According to r2SCAN+rVV10 on r2SCAN geometries, one impact of a neutral 25 eV Ar atom on Si(100)-(2×1), with one H on each dimer atom, after adding 5.1 HF per nm² (incidence along the normal, impact parameter b = 1.17 Å to H at height 1.0 Å above the top and b = 1.29 Å to H at height 0.5 Å above the top, aimed 0.1 Å from the highest Si atom, slab at 0 K, at maximum projectile force) (remark: not checked against measurements; one trajectory, not a mean) has a relative potential energy (reference: substrate at rest, projectile far from the surface) of 11.77 eV.